Computed values

formula & symmetry & system & functional & remark & result \\
\hline
hexagonal ordered Ta$_{0.5}$Nb$_{0.5}$Te$_{2}$ & P$\bar{6}$m2 & $\mathrm{V_{Ta}}^{×}$, 24-atom cell & PBE+D3(BJ) & - & DOS near E$_{F}$ (about ±0.4 eV) 0.615 states/eV per atom \\
monoclinic InSc$_{5}$N$_{6}$ & P2/m & - & PBE & - & a-axis length 5.575 Å; cell parameter along the b axis 3.223 Å; cell parameter along the c axis 7.873 Å \\
tetragonal B$_{2}$PN & P4/mmm & - & LDA & doubtful: the cell and its end members may not have kept one structure & mixing enthalpy with respect to Fm$\bar{3}$m BP and Fm$\bar{3}$m BN 576.2 meV atom⁻¹ \\
FeCoP & Pnma & (001) surface, 6.5 Å film & PBEsol & - & surface energy per unit area 2.42 J/m^2 \\
chalcopyrite SnMgAs$_{2}$(110) & - & 8.6 Å film & SevenNet-0 (machine-learned potential) & - & surface energy per unit area 0.47 J/m^2 \\
2H-tungsten ditelluride & P6$_{3}$/mmc & two-dimensional crystal, 1 layer & optB86b-vdW & - & CBM depth below vacuum 3.73 eV \\
tetragonal InHCl$_{2}$ & P4/mmm & - & PBE & - & V/N 24.9 Å3/atom \\
rhombohedral ordered Hg$_{0.5}$Zn$_{0.5}$Te(11$\bar{2}$0) & R3m & 6.7 Å film & PBE+D3(BJ) & doubtful: it includes the strain energy of another functional's geometry & surface energy per unit area 0.35 J/m^2 \\
ZrAgZnC2 & I-4m2 & - & PBE & - & a-axis length 4.057 Å; cell parameter along the c axis 11.63 Å; volumetric mass density 5.004 g/cc; avg. NN distance r$_{NN}$ 2.130 Å; minimum interatomic distance 2.092 Å \\
hexagonal ordered Hf$_{0.5}$Zr$_{0.5}$N(11$\bar{2}$0) & P$\bar{6}$m2 & 4.7 Å film & PBEsol & - & avg. NN distance r$_{NN}$ 2.100 Å; z$_{max}$ − z$_{min}$ of the slab's atomic positions 3.035 Å; minimum interatomic distance 2.044 Å \\
trigonal ordered InAs$_{0.5}$Sb$_{0.5}$ & P3m1 & - & PBE & - & a-axis length 4.511 Å; cell parameter along the c axis 7.423 Å; volumetric mass density 5.412 g/cc; avg. NN distance r$_{NN}$ 2.725 Å; minimum interatomic distance 2.680 Å \\
Ga3Al3As5Sb & P3m1 & neutral As vacancy (site 2 of 5), 36-atom cell & PBEsol & doubtful: the moment doesn't fit the electron count, so bands are partly filled on this k-mesh & net spin magnetic moment per cell 0.648 μ_B; max. atomic spin moment m$_{s}$ 0.034 μ_B \\
monoclinic NiIr$_{2}$Si$_{6}$ & C2/m & - & PBEsol & - & DOS near E$_{F}$ (about ±0.4 eV) 0.265 states/eV per atom \\
beta-gallium(III) selenide(010) & Cc & 17.5 Å film & PBE & - & ionization potential (IP) 5.34 eV \\
ZnGeCl$_{6}$ & - & two-dimensional crystal & PBE & - & CBM depth below vacuum 5.19 eV \\
monoclinic Al$_{2}$CuTi$_{3}$ & P2/m & - & PBE & - & E$_{f}$ -0.30 eV per atom \\